At the HSE06 level, antisite W on the La sublattice in La₆WO₁₂ [R-3] shows a transition level above valence band (+3/+2) of 3.20 eV, a transition level below conduction band (+3/+2) of 1.36 eV, a transition level above valence band (+2/+1) of 3.57 eV, a transition level below conduction band (+2/+1) of 1.00 eV, a transition level above valence band (+1/0) of 3.62 eV and a transition level below conduction band (+1/0) of 0.95 eV.